Simulation summary

ordered ZnGeAs0.5P1.5 (C2, no. 5), P = 4.5 GPa by HSE06@PBE → calculated lowest direct band-gap energy E_dir 1.868 eV